Simulation summary

formula & space group & case & functional & computed band-gap energy [eV] \\
\hline
InAl2PAs2 & I-4m2 & -3% axial strain along [110] at fixed cross-section & DFT (PBEsol) & 1.04 \\
Mg2PbZnSe4 & I-42m & - & B1WC & 2.10 \\